DFT results

| Formula | Symmetry | System | Functional | D(E) averaged from about 0.2 eV below to about 0.2 eV above EF [states/eV per atom] |
|---|---|---|---|---|
| Ti2PtPdSi4 | Pm | at 10 GPa | GGA-PBE | 0.405 |